Computed values

r2SCAN+U gives NiO₃Pd in R3̄ a ΔHf of -0.86 eV/atom.

r2SCAN+U predicts that Cu₂NaO₄V in I4̄2m has a ΔHf of -1.67 eV/atom.